fluorite-type NiSi₂ by LDA -> electronic DOS in a window of about ±0.4 eV centered on the Fermi energy 0.290 states/eV per atom
W₂NbTaC₂N₂ (Pm, #6), 2 + 2 superlattice by r2SCAN -> calculated energy gap 0.00 eV